At the transition-state theory on optB88-vdW//r²SCAN+rVV10 level, the reaction MoH(C5H5)2* + H2 → MoH2(C5H5)* + CpH on amorphous SiO2 with 4.1 OH per nm², carrying the product of O-H* + MoCp2H2 → O-MoH(C5H5)2* + H2 (cell footprint 1.45 nm², gas pressure set to 10 Pa) (remark: not checked against measurements; from a constrained structure, not a true saddle; one patch of a glass that a learned potential made; the precursor's own reaction is doubtful; the slab has a lower form; with estimated vibrations) shows an Arrhenius activation energy at 250 °C, relative to the adsorbed state of 1.93 eV, a log10(k/s⁻¹) from the adsorbed state at 250 °C of -7.2 and a log10 of the probability of reaction per gas-surface collision at 250 °C of -19.6.